Computed values

We ran DFT (r2SCAN) on a slab cut parallel to the (100) plane of ordered W₀.₅Mo₀.₅Si₂ (approximately 8 Å in thickness, {001}-oriented with respect to the parent tetragonal axes) and found that its electron work function is 4.60 eV.
We ran DFT-PBE on a slab cut parallel to the (001) plane of NiGe (film thickness ~12 Å) and found that its electron work function is 4.37 eV.
When the (001) surface of PdAu2 (I4/mmm) (17.8 Å film) is calculated with DFT-PBE, the electron work function is 5.16 eV.
When Ge substituting for Ga in a sheet of GaTe (1 in 18) is calculated with optB88-vdW, the electron work function is 4.02 eV.
We ran DFT-PBEsol on Ni₃Al₄ (001) (C2/m, no. 12) (13.7 Å thick film) and found that its electron work function is 4.24 eV.
We ran DFT-PBEsol on B20 NiSi (001) (P2₁3, no. 198) (8.9 Å thick film) and found that its electron work function is 4.79 eV. Experiment gives NiSi (Pnma) a work function of 4.84 eV (approximate value).
When Au₃Zn (111) (Pm3̄m, no. 221) (9.3 Å thick film) is calculated with DFT-PBE (remark: doubtful), the electron work function is 5.00 eV.
When Al₂CO (112̄0) (R3m, no. 160) (4.8 Å thick film) is calculated with DFT-PBEsol, the electron work function is 4.60 eV.
We ran revPBE on Sr₂LaTaAs₄ (100) (C2/m, no. 12) (14.3 Å thick film) and found that its electron work function is 1.62 eV.
We ran RPBE on Sc substituting for Y in a sheet of YCI (1 in 8) (remark: doubtful) and found that its electron work function is 4.32 eV.
When Al₂Cd (100) (I4/mmm, no. 139) (9.1 Å thick film) is calculated with DFT-PBEsol, the electron work function is 3.98 eV.
When WMo₂ (0001) (P3̄m1, no. 164) (10.9 Å thick film) is calculated with DFT-PBEsol, the electron work function is 4.10 eV.